{"formula": "clean Si0.75Ge0.25(001)-2×1 slab", "case": "band of the antisymmetric As-H stretch of AsH2 bonded to Si (one mode per cell) at the reacting site after the step AsH3(g) → AsH2* + H* (at the two atoms of one dimer (bare Si and bare Si)), 2.4 nm² surface cell", "xc": "rev-vdW-DF2", "remark": "the product may have lower forms", "mean length of the stretching bonds [Å]": 1.541}
{"formula": "β-Si3N4(0001) with 6.0 NH2 and 6.0 NH per nm²", "case": "band of the antisymmetric Si-N stretch of N bonded to Hf and two Si (one mode per cell) at the reacting site before the step N-HfCl2(NH2)* + NH3 → N-HfCl(NH2)2* + HCl (earlier: HfCl4 binds at N-H and loses Cl as HCl, then NH3 replaces the grafted group's Cl with NH2, releasing HCl), 1.5 nm² cell", "xc": "r²SCAN+rVV10", "mean length of the stretching bonds [Å]": 1.697, "Cartesian force constant between the bond's two atoms (along the bond) [eV/Å²]": 20.2, "share of the named motion in the band [%]": 69}